Calculated properties

At the PBEsol level, WMoHg₂O₈ (space group C2, monoclinic) shows an average high-frequency dielectric constant of 5.361 and a long-wavelength index of refraction (isotropic average) of 2.315. According to r2SCAN, AgLiS (space group Pmn2₁, orthorhombic) has an average high-frequency dielectric constant of 5.586 and a long-wavelength index of refraction (isotropic average) of 2.364. At the PBEsol level, AlInSe₂ (space group Cc, monoclinic) (remark: doubtful: it relaxed to a cell whose proportions differ from the given one's by over 8%) shows an average high-frequency dielectric constant of 10.83 and a long-wavelength index of refraction (isotropic average) of 3.291. According to r2SCAN, BiAgFr₂Br₆ (space group Fm-3m, cubic) has an average high-frequency dielectric constant of 4.530, a long-wavelength index of refraction (isotropic average) of 2.128 and a birefringence (ne − no) of 0.000.